Crystal, System, Functional, Remark, Result
gaseous GaMe(NHMe), name: methyl(methylamido)gallium, ωB97X-D3(BJ), -, Hirshfeld charge on the Ga atom 0.33 e; Hirshfeld charge on the methyl ligand -0.15 e; Hirshfeld charge on the methylamido ligand -0.18 e; Hirshfeld spin population on the Ga atom 0.76; Hirshfeld spin population on the methyl ligand 0.17; Hirshfeld spin population on the methylamido ligand 0.08
gaseous GaH2(NH3)⁻, "singlet, in loosely held pieces, anion of: amminedihydridogallium", ωB97X-D3(BJ), -, Hirshfeld charge on the Ga atom -0.41 e
gaseous GaH3(OH2)⁺, "doublet, cation of: aquatrihydridogallium", ωB97X-D3(BJ), -, Hirshfeld charge on the Ga atom 0.59 e; least positive Hirshfeld charge on one lone H on the central Ga -0.04 e; most positive Hirshfeld charge on one lone H on the central Ga 0.04 e; Hirshfeld charge on the aqua ligand 0.36 e; Hirshfeld spin population on the Ga atom 0.31; lowest Hirshfeld spin population on one lone H on the central Ga -0.01
gaseous GaH2Me⁺, "doublet, cation of: dihydrido(methyl)gallium", ωB97X-D3(BJ), -, Hirshfeld charge on the Ga atom 0.74 e; Hirshfeld charge on each lone H on the central Ga -0.02 e; Hirshfeld charge on the methyl ligand 0.30 e; Hirshfeld spin population on the Ga atom 0.20; Hirshfeld spin population on each lone H on the central Ga 0.04; Hirshfeld spin population on the methyl ligand 0.73
gaseous GaF3(NCMe)⁻, "doublet, anion of: (acetonitrile)trifluorogallium", ωB97X-D3(BJ), -, Hirshfeld charge on the Ga atom 0.57 e; Hirshfeld charge on each F atom -0.39 e; Hirshfeld charge on the acetonitrile ligand -0.40 e; Hirshfeld spin population on the Ga atom 0.05; Hirshfeld spin population on each F atom 0.00; Hirshfeld spin population on the acetonitrile ligand 0.94
gaseous GaH2(NHtBu), name: (tert-butylamido)dihydridogallium, ωB97X-D3(BJ), -, Hirshfeld charge on the Ga atom 0.40 e; Hirshfeld charge on each lone H on the central Ga -0.13 e; Hirshfeld charge on the tert-butylamido ligand -0.14 e
gaseous GaF3(NCMe)⁺, "doublet, cation of: (acetonitrile)trifluorogallium", ωB97X-D3(BJ), -, Hirshfeld charge on the Ga atom 0.83 e; least positive Hirshfeld charge on one F atom -0.24 e; most positive Hirshfeld charge on one F atom -0.04 e; Hirshfeld charge on the acetonitrile ligand 0.49 e; Hirshfeld spin population on the Ga atom -0.01; lowest Hirshfeld spin population on one F atom 0.00
gaseous GaMe2(nPr)⁻, "doublet, anion of: dimethyl(propyl)gallium", ωB97X-D3(BJ), the ion is at best metastable, Hirshfeld charge on the Ga atom 0.05 e; Hirshfeld charge on each methyl ligand -0.34 e; Hirshfeld charge on the propyl ligand -0.37 e; Hirshfeld spin population on the Ga atom 0.72; Hirshfeld spin population on each methyl ligand 0.09; Hirshfeld spin population on the propyl ligand 0.11
gaseous Ga(OH2)⁻, "triplet, in loosely held pieces, anion of: aquagallium", ωB97X-D3(BJ), -, Hirshfeld charge on the Ga atom -0.83 e; Hirshfeld spin population on the Ga atom 1.81
gaseous GaMe2(NMe2), name: (dimethylamido)dimethylgallium, ωB97X-D3(BJ), -, Hirshfeld charge on the Ga atom 0.51 e; Hirshfeld charge on each methyl ligand -0.16 e; Hirshfeld charge on the dimethylamido ligand -0.19 e
gaseous GaMe2(NHtBu), name: (tert-butylamido)dimethylgallium, ωB97X-D3(BJ), -, Hirshfeld charge on the Ga atom 0.50 e; Hirshfeld charge on each methyl ligand -0.16 e; Hirshfeld charge on the tert-butylamido ligand -0.17 e
gaseous GaH(NH2)2⁺, "doublet, cation of: diamidohydridogallium", ωB97X-D3(BJ), -, Hirshfeld charge on the Ga atom 0.68 e; Hirshfeld charge on the lone H on the central Ga -0.04 e; least positive Hirshfeld charge on one amido ligand -0.02 e; most positive Hirshfeld charge on one amido ligand 0.39 e; Hirshfeld spin population on the Ga atom 0.01; Hirshfeld spin population on the lone H on the central Ga 0.00
gaseous Ga(NCO)3⁻, "doublet, anion of: tris(isocyanato)gallium", ωB97X-D3(BJ), -, Hirshfeld charge on the Ga atom 0.43 e; Hirshfeld charge on each isocyanato ligand -0.48 e; Hirshfeld spin population on the Ga atom 0.71; Hirshfeld spin population on each isocyanato ligand 0.10
gaseous GaH3(NHMe2)⁻, "doublet, in loosely held pieces, anion of: (dimethylamine)trihydridogallium", ωB97X-D3(BJ), the ion is at best metastable, Hirshfeld charge on the Ga atom -0.25 e; Hirshfeld spin population on the Ga atom 0.82
gaseous GaMe3(OH2)⁻, "doublet, in loosely held pieces, anion of: aquatrimethylgallium", ωB97X-D3(BJ), the ion is at best metastable, Hirshfeld charge on the Ga atom 0.14 e; Hirshfeld spin population on the Ga atom 0.59
gaseous GaF3(C2H4)⁻, "doublet, rearranged, anion of: (ethylene)trifluorogallium", ωB97X-D3(BJ), -, Hirshfeld charge on the Ga atom 0.50 e; Hirshfeld charge on each F atom -0.40 e; Hirshfeld spin population on the Ga atom 0.08; Hirshfeld spin population on each F atom 0.01
gaseous GaF2Cl⁺, "doublet, cation of: chlorodifluorogallium", ωB97X-D3(BJ), -, Hirshfeld charge on the Ga atom 0.96 e; Hirshfeld charge on each F atom -0.19 e; Hirshfeld charge on the Cl atom 0.43 e; Hirshfeld spin population on the Ga atom 0.02; Hirshfeld spin population on each F atom 0.01; Hirshfeld spin population on the Cl atom 0.97
gaseous Ga(OH)2⁻, "singlet, anion of: dihydroxogallium", ωB97X-D3(BJ), -, Hirshfeld charge on the Ga atom -0.15 e; least positive Hirshfeld charge on one hydroxo ligand -0.43 e; most positive Hirshfeld charge on one hydroxo ligand -0.42 e
gaseous GaMe(Me-amd)⁺, "singlet, cation of: (N,N'-dimethylacetamidinato)(methyl)gallium", ωB97X-D3(BJ), -, "Hirshfeld charge on the Ga atom 0.74 e; Hirshfeld charge on the methyl ligand 0.02 e; Hirshfeld charge on the N,N'-dimethylacetamidinato ligand 0.24 e"
gaseous GaH(PH3)⁺, "doublet, cation of: hydrido(phosphine)gallium", ωB97X-D3(BJ), -, Hirshfeld charge on the Ga atom 0.55 e; Hirshfeld charge on the lone H on the central Ga -0.04 e; Hirshfeld charge on the phosphine ligand 0.49 e; Hirshfeld spin population on the Ga atom 0.71; Hirshfeld spin population on the lone H on the central Ga 0.15; Hirshfeld spin population on the phosphine ligand 0.14
gaseous GaH3(OH2)⁻, "doublet, in loosely held pieces, anion of: aquatrihydridogallium", ωB97X-D3(BJ), -, Hirshfeld charge on the Ga atom -0.25 e; Hirshfeld spin population on the Ga atom 0.83
gaseous Ga(NCO), name: (isocyanato)gallium, ωB97X-D3(BJ), -, Hirshfeld charge on the Ga atom 0.37 e; Hirshfeld charge on the isocyanato ligand -0.37 e
gaseous GaMe2(acac)⁻, "doublet, anion of: (acetylacetonato)dimethylgallium", ωB97X-D3(BJ), -, Hirshfeld charge on the Ga atom 0.50 e; Hirshfeld charge on each methyl ligand -0.28 e; Hirshfeld charge on the acetylacetonato ligand -0.95 e; Hirshfeld spin population on the Ga atom 0.02; Hirshfeld spin population on each methyl ligand 0; Hirshfeld spin population on the acetylacetonato ligand 0.97
gaseous GaMe(OMe)⁺, "singlet, cation of: methoxo(methyl)gallium", ωB97X-D3(BJ), -, Hirshfeld charge on the Ga atom 0.93 e; Hirshfeld charge on the methyl ligand 0.12 e; Hirshfeld charge on the methoxo ligand -0.05 e